Simulation summary

When Si (P41212) is calculated with r²SCAN, with faces that PET-OMat relaxed and DFT didn't, the formation energy of a 5 nm nanoparticle (slabs relaxed with an MLIP only) is 0.254 eV per atom.